Calculated properties

Formula & System & Theory & Remark & Result \\
\hline
pseudomorphic double layer of iridium on the (111) surface of rhodium & - & RPBE & the added element's arrangement is assumed & E$_{vac}$ − E$_{F}$ 5.3 eV \\
initially unmodified, bare monoclinic HfO$_{2}$($\bar{1}$11) in which 0.8 O per square nanometre have each given way to 2 Br & 1.31 nm^2 surface supercell & HSE06//r2SCAN+rVV10 & - & HOMO level of the slab relative to vacuum -7.46 eV; conduction band edge position of the slab vs. vacuum -2.35 eV \\